Compound & System & Functional & Average in-plane stress (positive = tensile, negative = compressive) [GPa] \\
\hline
La-doped monoclinic ZrO₂ (P21/c) with La on 6.25% of cation sites and charge-compensating vacancies on 1.56% of O sites & coherent with the (001) plane of the polar phase at +3% biaxial strain, in its own most stable orientation, one SQS supercell (Zr₃₀La₂O₆₃) & r2SCAN+rVV10 & 3.2 \\
polar orthorhombic (Pca21) Hf0.5Zr0.5O2 with Sr on 3.12% of the cation sites and compensating vacancies on 1.56% of the O sites & (001) film at 0% biaxial strain, one quasi-random Zr16Hf15SrO63 cell & r2SCAN+rVV10 & 0.0 \\